Crystal	System	Functional	Remark	s-projected atomic spin population (PAW sphere) [electrons]	on-site p spin magnetisation within the PAW radius [electrons]	n$_d$↑ − n$_d$↓ in the atom's PAW sphere [electrons]
amorphous InGaZnO$_4$ cooled from the melt at 270 K/ps	In atom (neighbours O at 2.04, 2.09, 2.10, 2.18 and 2.33 Å; nearest metal Ga at 2.98 Å; 4.19 Å from the defect) at an O vacancy (charge +1; the missing O was bonded to 2 In and 1 Ga; nearest metals Ga at 2.0 Å, In at 2.3 Å, In at 2.6 Å, Zn at 2.8 Å and In at 3.1 Å)	HSE06 on r2SCAN geometries	a learned potential made the glass; this form is never the stable one in HSE06	0.006	0.002	0.000